Calculated properties

At the LAK on r2SCAN geometries level, a Zn atom (bonded to 4 O at 1.91 to 2.18 Å) in low-density amorphous InGaZnO4 (4.75 g/cm³) (quenched structure 7, no defects) (remark: such values missed their lab check; a learned potential made the glass) shows a zinc-67 quadrupolar coupling C_Q of 26.4 MHz.